| crystal | symmetry | system | method | remark | residual resistivity in the dilute limit [μΩ cm per at.%] |
|---|---|---|---|---|---|
| cubic CoSi2 | Fm-3m, #225 | single additional B atom, in a Co site, the original Co pushed off it | RPBE + defect scattering theory | not checked against measurements; less reliable, as a host atom has left its site; probably only metastable against splitting into two defects | 17.8 |